| Crystal | System | Functional | Remark | Result |
|---|---|---|---|---|
| potassium–chromium neutral-atom pair in isolation | lowest electronic state found, relative to the separated-atom limit | scalar-relativistic r2SCAN | not checked against measurements | interaction energy at a separation of 1.8 Å 3.670 eV; interaction energy at a separation of 2 Å 1.852 eV; interaction energy at a separation of 2.2 Å 0.861 eV; interaction energy at a separation of 2.4 Å 0.262 eV; interaction energy at a separation of 2.6 Å -0.111 eV; interaction energy at a separation of 2.8 Å -0.337 eV |
| manganese–copper neutral-atom pair in isolation | lowest electronic state found, relative to the separated-atom limit | scalar-relativistic LDA | not checked against measurements | interaction energy at a separation of 0.6 Å 602.5 eV; interaction energy at a separation of 0.7 Å 336.8 eV; interaction energy at a separation of 0.8 Å 198.8 eV; interaction energy at a separation of 0.9 Å 120.1 eV; interaction energy at a separation of 1 Å 72.88 eV; interaction energy at a separation of 1.1 Å 44.41 eV |
| W–W pair (neutral atoms, isolated) | lowest electronic state found, relative to the separated-atom limit | scalar-relativistic PBE0 | not checked against measurements | interaction energy at a separation of 1 Å 263.1 eV |
| boron–selenium neutral-atom pair in isolation | lowest electronic state found, relative to the separated-atom limit | scalar-relativistic LDA | not checked against measurements | interaction energy at a separation of 1.4 Å -2.787 eV; interaction energy at a separation of 1.5 Å -4.781 eV |